Simulation summary

| crystal | space group | method | energy relative to the composition-weighted average of AgGaSTe and AgAlSTe in their I212121 forms [meV per atom] |
|---|---|---|---|
| ordered AgAl0.5Ga0.5STe | C2, monoclinic | DFT (r2SCAN) | 0.696 |